NaBaPbNbO6 (F-43m, #216) by TASK (remark: doubtful) → hole mass (harmonic mean over directions) 1.521 m_e
Cu2SO3 (P2_1/c, #14) by HSE06 → onset of strong absorption (10 per μm) 3.679 eV, reflectance at 589 nm 13.74 %, refractive index at 589 nm 2.178, extinction coefficient at 589 nm 0.000, refractive index at 193 nm 1.940, extinction coefficient at 193 nm 0.905